Calculated properties

Compound & Case & Functional & Remark & Result \\
\hline
Sn-for-Ga substitution with extra H near the interface of a-SiO2 capping a-InGaZnO4 (model 2) & 6.3 Å into the amorphous InGaZnO4 from interface 1 & r²SCAN & one site in one model; not checked against measurements & passivation reaction energy (negative if exothermic) exchanging atoms with H2 molecules (Fermi level at mid-gap of amorphous InGaZnO4) -1.77 eV \\
oxygen-vacancy–hydrogen complex near the interface of an amorphous HfO2 film on amorphous InGaZn4O7 & 6.7 Å into the amorphous InGaZn4O7 from interface 1 & r²SCAN & one site in one model; a lower structure may be missing; the passivant doesn't stay bonded at the defect; includes a wider rearrangement of the stack; its depth differs with its charge; not checked against measurements & passivation reaction energy (negative if exothermic) exchanging atoms with H2 molecules (Fermi level at mid-gap of amorphous InGaZn4O7) -1.16 eV \\
oxygen-vacancy–hydrogen complex near the interface of an amorphous Al2O3 film on amorphous SiO2 & 0.6 Å into the amorphous Al2O3 from interface 1 & HISS & one site in one model; a lower structure may be missing; includes a wider rearrangement of the stack; not checked against measurements & passivation reaction energy (negative if exothermic) exchanging atoms with H2 molecules (Fermi level at mid-gap of amorphous Al2O3) -2.24 eV \\
Si on In's site with added H near the interface of amorphous Al2O3 on amorphous In3GaZn2O8 & 2.3 Å into the amorphous In3GaZn2O8 from interface 1 & HSE06 & one site in one model; includes a wider rearrangement of the stack; not checked against measurements & passivation reaction energy (negative if exothermic) exchanging atoms with H2 molecules (Fermi level at mid-gap of amorphous In3GaZn2O8) -1.99 eV \\
In-site Al complexed with added H near the boundary between amorphous Al2O3 and the (001) face of bixbyite In2O3 & 6.6 Å into the bixbyite In2O3 from interface 1 & r²SCAN & one site in one model; not checked against measurements & passivation reaction energy (negative if exothermic) exchanging atoms with H2 molecules (Fermi level at mid-gap of bixbyite In2O3) -1.33 eV \\
Si dangling bond with three C neighbors and an added H atom near the 4H-SiC(1-100)/SiO2 interface & 0.4 Å into the 4H-SiC from interface 2 & HSE06 & one site in one model; a lower structure may be missing; this method missed its lab check & passivation reaction energy (negative if exothermic) exchanging atoms with H2 molecules (Fermi level at mid-gap of 4H-SiC) -0.67 eV \\
Ti on Ga's site with added H near the interface of amorphous Al2O3 on amorphous InGa3Zn2O8 & 2.2 Å into the amorphous InGa3Zn2O8 from interface 1 & HSE06 & one site in one model; not checked against measurements & passivation reaction energy (negative if exothermic) exchanging atoms with H2 molecules (Fermi level at mid-gap of amorphous InGa3Zn2O8) -1.66 eV \\
B replacing one Si atom near the interface of the SiO2/Si(001) stack after H addition & 3.7 Å into the Si from interface 1 & HISS & one site in one model; not checked against measurements & passivation reaction energy (negative if exothermic) exchanging atoms with H2 molecules (Fermi level at mid-gap of Si) 0.30 eV \\
an O vacancy with added 2 H near the interface of amorphous HfO2 on amorphous InGa3Zn2O8 & 0.1 Å into the amorphous HfO2 from interface 2 & HISS & one site in one model; the defect moves or rebonds away from this site; a lower structure may be missing; the passivant doesn't stay bonded at the defect; includes a wider rearrangement of the stack; not checked against measurements & passivation reaction energy (negative if exothermic) exchanging atoms with H2 molecules (Fermi level at mid-gap of amorphous InGa3Zn2O8) -2.82 eV \\
an O vacancy with added H near the interface of amorphous Al2O3 on amorphous InGaZn4O7 & 1.9 Å into the amorphous Al2O3 from interface 1 & r²SCAN & one site in one model; a lower structure may be missing; the passivant doesn't stay bonded at the defect; not checked against measurements & passivation reaction energy (negative if exothermic) exchanging atoms with H2 molecules (Fermi level at mid-gap of amorphous InGaZn4O7) -1.02 eV \\
N dangling bond (back-bonded to two Si atoms) with added H near the Si3N4/Si(001) interface & 3.1 Å into the amorphous Si3N4 from interface 1 & r²SCAN & one site in one model; a lower structure may be missing; not checked against measurements & passivation reaction energy (negative if exothermic) exchanging atoms with H2 molecules (Fermi level at mid-gap of Si) -1.57 eV \\
Ga vacancy with 3 added H near the amorphous Al2O3/amorphous InGaZnO4 interface & 0.4 Å into the amorphous InGaZnO4 from interface 1 & r²SCAN & one site in one model; includes a wider rearrangement of the stack; not checked against measurements & passivation reaction energy (negative if exothermic) exchanging atoms with H2 molecules (Fermi level at mid-gap of amorphous InGaZnO4) -5.93 eV \\
an O vacancy with added 2 H near the interface of amorphous HfO2 on amorphous In3GaZn2O8 & 0.0 Å into the amorphous HfO2 from interface 2 & HSE06 & one site in one model; includes a wider rearrangement of the stack; a lower structure may be missing; the passivant doesn't stay bonded at the defect; a nearby site is lower; a lower state of another sort isn't counted; not checked against measurements & passivation reaction energy (negative if exothermic) exchanging atoms with H2 molecules (Fermi level at mid-gap of amorphous In3GaZn2O8) -2.95 eV \\
Ge dangling bond (backed by two Ge and one Si) with added H near the interface of SiO2 on relaxed Si0.25Ge0.75(001) & 0.5 Å into the Si0.25Ge0.75 from interface 2 & HSE06 & one site in one model; a lower structure may be missing; this method missed its lab check & passivation reaction energy (negative if exothermic) exchanging atoms with H2 molecules (Fermi level at mid-gap of Si0.25Ge0.75) -0.83 eV \\
a regular As-As bond with added H near the interface of Al2O3 on As-terminated In0.5Ga0.5As(001) & 1.2 Å into the In0.5Ga0.5As from interface 1, the upper As-terminated (001) face of In0.5Ga0.5As against Al2O3 & r²SCAN & one site in one model; includes a wider rearrangement of the stack; not checked against measurements & passivation reaction energy (negative if exothermic) exchanging atoms with H2 molecules (Fermi level at mid-gap of In0.5Ga0.5As) -0.30 eV \\
substitutional Hf on an Ga site with added H near the amorphous HfO2/amorphous InGaZnO4 interface & 2.9 Å into the amorphous InGaZnO4 from interface 1 & HISS & one site in one model; not checked against measurements & passivation reaction energy (negative if exothermic) exchanging atoms with H2 molecules (Fermi level at mid-gap of amorphous InGaZnO4) -1.97 eV \\
Si vacancy with added 3 H near the interface of HfO2/SiO2 on Si0.75Ge0.25(001) strained to Si & 3.1 Å into the Si0.75Ge0.25 from interface 1, the upper (001) face of Si0.75Ge0.25 against SiO2 & HISS & one site in one model; the defect moves or rebonds away from this site; an unsure charge correction; not checked against measurements & passivation reaction energy (negative if exothermic) exchanging atoms with H2 molecules (Fermi level at mid-gap of Si0.75Ge0.25) 0.43 eV \\
Si dangling bond (backed by three N) with added H near the interface of SiO2 on Si3N4 (model 2) & 2.3 Å into the amorphous Si3N4 from interface 1 & HSE06 & one site in one model; a lower structure may be missing; not checked against measurements & passivation reaction energy (negative if exothermic) exchanging atoms with H2 molecules (Fermi level at mid-gap of amorphous Si3N4) -1.78 eV \\